DFT results

compound	symmetry	case	functional	remark	nearest-neighbour Ti–N distance, charge state -3 [angstrom]	Ti dopant offset from the lattice site at q = -3 [angstrom]
α-Si3N4	P31c	Ti on Si's site, on the 6c site with 4 N neighbours at a mean 1.74 Å	hybrid DFT (HSE06)	this charge state isn't settled	1.97	0.34